Calculated properties

At the optPBE-vdW level, the (001) surface of Ta6Mo [I4/mmm] (11.5 Å film) (remark: doubtful: it includes the strain energy of another functional's geometry) shows a surface formation energy of 2.71 J m⁻².